r2SCAN gives the (001) surface of ScAgSe2 [P212121] (13.1 Å film) a computed smallest direct gap of 1.279 eV.
HSE12s gives Ru2RhAl3 (10-10) [P-3m1, trigonal] (10.9 Å film) (remark: doubtful: it includes the strain energy of another functional's geometry) a surface energy of 2.96 J/m2.
HSE06 gives BaSrF2 (11-20) [R-3m, rhombohedral] (11.0 Å film) (remark: doubtful: it includes the strain energy of another functional's geometry) a surface energy of 0.35 J/m2.
BEEF-vdW predicts that a Vac_Ni^× center (8-fold site) in VNi2Te3 [P21/m, monoclinic] (24-atom cell) has a density of states within about 0.4 eV of the Fermi level of 0.702 states/eV per atom.